r²SCAN gives triclinic Li₂CuW₂O₈ (space group #2) (300 K) a frequency at 50% cumulative lattice thermal conductivity of 57 1/cm and a frequency at 90% cumulative lattice thermal conductivity of 237 1/cm. r²SCAN predicts that orthorhombic ZrTi₂N₄ (space group #63) (remark: has imaginary modes; may be too low, without LO-TO splitting) has a max. phonon frequency of 745 1/cm.